First-principles data

At the ωB97M-V/SMD//B3LYP-D4 level, Ge–H bond cleavage in the germanium cluster model GeH(GeH₃)₂-H by HF₂⁻ in aqueous solution (3 further explicit waters, etchant at 1 mol/L, direct path with no adduct) (remark: this method missed its lab check) shows a ΔE_elec of the reactant complex vs. separated reactants of -25.2 kJ mol⁻¹, an electronic energy of the transition state relative to the separated reactants (Ge-F forms, Ge-H breaks and H transfer) of 80.9 kJ/mol and an electronic energy of the post-reactive complex measured from the reactants at infinite separation of -16.7 kJ mol⁻¹.
According to r²SCAN, an O atom (bonded to 2 Ga and 1 Zn; 3.11 Å from the defect) at an O vacancy holding one H (charge -1; as H on metal; the missing O was bonded to 1 Ga and 2 Zn; nearest metals Zn at 1.3 Å, Zn at 1.6 Å, Ga at 1.7 Å, In at 3.1 Å and Zn at 3.5 Å) in low-density a-InGaZnO₄ model with ρ = 5.24 g·cm⁻³ (remark: not checked against measurements; a learned potential made the glass; metals trap two of the electrons, and in HSE06 such forms are almost never as stable as charge +1; without the cell's charged background, about 0.2 eV higher per unit of positive charge; with the core hole its sign may differ) has an initial-state contribution to the O 1s binding energy shift from the average over O atoms in the defect-free film of -0.28 eV and an initial-state chemical shift of the O 1s XPS binding energy from the same atom's defect-free value of -0.07 eV.
At the ωB97X-D3(BJ) level, gaseous WOF4⁻ (doublet, anion of: tetrafluorooxotungsten) shows a d(W–O) of 1.693 angstrom, a central atom–ligand distance d(W–F) of 1.936 angstrom, a smallest F–W–F valence angle of 84 deg, a max. bond angle F-W-F of 143 deg, a smallest ∠(F–W–O) of 108 deg and a largest fluorine–tungsten–oxygen bond angle of 109 deg.
At the HSE06 ΔSCF level, the mean line of the regular Si atoms inside the amorphous SiO2 in a stack of SiO2 on 3C-SiC(001) (remark: one small model of the interface; the frozen core made Si's shifts 12% too large in test molecules; includes this model's interface dipole) shows a core-level Si 2p binding-energy shift (relative to the mean line inside the 3C-SiC) of 2.48 eV.
At the r²SCAN with semicore states level, an O atom (bonded to 4 In at 2.10 to 2.27 Å) in amorphous In₂O₃ (a-In₂O₃) (defect-free, quenched sample 3) (remark: such values missed their lab check; a learned potential made the glass) shows a ¹⁷O NMR quadrupolar coupling parameter C_Q of 2.22 MHz.
At the r²SCAN level, H interstitial in 1:3:2 (In:Ga:Zn) amorphous In-Ga-Zn oxide (charge -1, as a hydroxyl whose O is bonded to Zn at 1.98 Å, In at 2.15 Å, with the next O 1.74 Å from H) (remark: a learned potential made the glass; this method's wavenumbers just missed their lab check) shows an ω(O-H), harmonic stretch of 3345 cm⁻¹, a r(O–H) of 0.982 angstrom and a QTAIM charge of H of 0.61 e.
According to r²SCAN-D4//ωB97X-D3(BJ), the gas-phase dissociative ionization e⁻ + Pt(MeCp)Me → PtMe + MeCp⁺ + 2 e⁻ (remark: not checked against measurements; a ground state's spin is unsure) has a thermodynamic energy threshold E_thr at 0 K of 10.42 eV.
At the r²SCAN level, Sc₃Cu₄Ge₄ [Immm, orthorhombic] (r2SCAN structure, axes a < b < c) shows a Sharvin conductance per unit area through the (001) plane of 0.179 ×10¹⁵ S/m², a Sharvin conductance per unit area through the (100) plane of 0.291 ×10¹⁵ S/m², a Sharvin conductance per unit area through the (010) plane of 0.252 ×10¹⁵ S/m², a Sharvin conductance per unit area through the (110) plane of 0.297 ×10¹⁵ S/m², a Sharvin conductance per unit area through the (101) plane of 0.285 ×10¹⁵ S/m² and a Sharvin conductance per unit area through the (011) plane of 0.250 ×10¹⁵ S/m².